DFT (r2SCAN) gives Ga4 Mg2 Sn1 (space group #2) a density of states at the Fermi energy including spin-orbit interaction of 0.28 per eV per atom.